Computed values

According to r2SCAN+rVV10, CsAuC8 in No. 47 has a calculated density of 4.91 g/cc, an energy relative to competing phases of 79 meV/atom, a cohesive energy per atom of 6.63 eV/atom and a DOS(EF) of 0.04 per eV per atom.
According to r2SCAN+rVV10, Ti8Sb6Se9S16 in P1 has a calculated density of 4.22 g/cc, an energy relative to competing phases of 24 meV/atom, a cohesive energy per atom of 4.34 eV/atom and a DOS(EF) of 0.29 per eV per atom.
At the DFT-r2SCAN level, TaPt5Zn in No. 123 shows a calculated density of 18.22 g/cc, an energy relative to competing phases of 51 meV/atom, a cohesive energy per atom of 6.03 eV/atom and a DOS(EF) of 0.34 per eV per atom.
According to DFT-r2SCAN, Lu2HfO4Se in No. 166 has a calculated density of 9.90 g/cc, an energy relative to competing phases of 55 meV/atom and a cohesive energy per atom of 7.08 eV/atom.